Simulation summary

When an O atom (bonded to 3 In and 1 Zn at 1.92 to 2.32 Å) in amorphous InGaZnO4 (defect-free, quenched sample 2) is calculated with r2SCAN with semicore states (remark: such values missed their lab check; a learned potential made the glass), the ¹⁷O QCC (C_Q) is 4.89 MHz.